Simulation summary

## the gas-phase dissociative ionization e⁻ + MoF3Cl2 → MoF2Cl2 + F⁺ + 2 e⁻
CCSD(T)//ωB97X-D3(BJ) results
remark: not checked against measurements; some of this molecule's thresholds have a large triples correction
thermochemical threshold energy at 0 K: 21.02 eV

## N(CH3)2 adlayer on Si-terminated NiSi2(111), slab cell with a surface area of 1.15 nm²
optB88-vdW//rev-vdW-DF2 results
remark: not checked against measurements
mean formation energy per adsorbate (6.1 per nm², against CH4(g), NH3(g) and H2(g)): 1.55 eV